Calculations on BaPdCuGa (space group R3m) (+3% biaxial strain in the (0001) plane) with PET-OMAD-S (machine-learned potential) yield an energy relative to the unstrained structure of 16.58 meV/atom and a ⟨σ∥⟩ (tension positive) of 3.842 GPa.
Calculations on CdZn6Te7 (space group R3m, no. 160) with MACE-MPA-0 (machine-learned potential) yield an elastic constant C44 of 15.81 GPa, a ν_VRH of 0.314, a longitudinal sound velocity vl (polycrystalline) of 3.566 km/s, a transverse wave speed cT in a polycrystalline solid of 1.856 km/s and a ΘD (elastic) of 197.2 K.
Calculations on Hg4SeTe3 (space group Pmm2) with PET-MAD-S 1.6+D3(BJ) (machine-learned potential) yield a VRH shear modulus G of 10.84 GPa, a VRH Young's modulus of 29.95 GPa, a ν_VRH of 0.382, a longitudinal sound velocity vl (polycrystalline) of 2.686 km/s, a transverse wave speed cT in a polycrystalline solid of 1.175 km/s and a ΘD (elastic) of 122.6 K.
Calculations on BeHgGe2P4 (space group I-4) with r²SCAN yield a formation energy of -0.14 eV/atom.